DFT results

We ran r2SCAN on Ag2P2Si [I-42d] and found that its number of 4d electrons per silver atom in filled states is 9.8, its occupied Ag 4d band centre relative to the VBM is -4.54 eV, its number of 3p electrons per silicon atom in filled states is 2.5, its number of 3p electrons per phosphorus atom in filled states is 4.0 and its occupied P 3p band centre relative to the VBM is -3.73 eV. We ran r2SCAN on Sr3Au4Si2 [C2/m] and found that its Re ε_r at 633 nm wavelength is -4.0 and its dielectric loss factor ε″ at 633 nm wavelength is 13. We ran r2SCAN on Heusler Ga2LiRh and found that its Li–Ga nearest-neighbor distance is 2.60 Å and its Rh–Ga nearest-neighbor distance is 2.60 Å. We ran r2SCAN on Sc5Al2Bi2 [Cmce] and found that its Re ε_r at 633 nm wavelength is 2.0 and its dielectric loss factor ε″ at 633 nm wavelength is 12. When LiNb2O5 [Cmcm] is calculated with r2SCAN, the rigidity modulus is 50.1 GPa, the Young's modulus E is 134 GPa, the Poisson coefficient is 0.33, the mass density is 4.52 g cm⁻³, the bulk modulus is 128 GPa and the A^U is 0.50. When NaAuBr4·2H2O [Pnma] is calculated with r2SCAN+rVV10, the principal EFG component V_zz at the Na site is 1.18 ×10²¹ V/m², the asymmetry parameter η of the Na EFG tensor is 0.10, the magnitude of the Na quadrupole coupling constant is 2.96 MHz, the max. NQR freq. (Na) is 1.48 MHz, the principal EFG component V_zz at the O site is -14.8 ×10²¹ V/m² and the asymmetry parameter η of the O EFG tensor is 0.79. When Bi2O4TeY [P4/mmm] is calculated with r2SCAN, the principal EFG component V_zz at the Y site is -2.65 ×10²¹ V/m², the asymmetry parameter η of the Y EFG tensor is 0.00, the principal EFG component V_zz at the Bi site is -25.7 ×10²¹ V/m², the asymmetry parameter η of the Bi EFG tensor is 0.00, the magnitude of the Bi quadrupole coupling constant is 262 MHz and the max. NQR freq. (Bi) is 43.7 MHz. When MgNi6Zn5 [Immm] is calculated with r2SCAN, the N_3d(E_F) of Ni in states/(eV·Ni atom) is 0.30 and the N_3d(E_F) of Zn in states/(eV·Zn atom) is 0.010.